Calculated properties

DD-PBE0 on HSE06 geometries run on wurtzite GaN, In at the Ga position adjacent to a Ga monovacancy (In_Ga–V_Ga), 0 charge state, S = 3/2, symmetry close to Cs finished: N↑ − N↓ summed over all Ga atoms = -0.03 electrons, N↑ − N↓ summed over all In atoms = 0.00 electrons, N↑ − N↓ summed over all N atoms = 3.03 electrons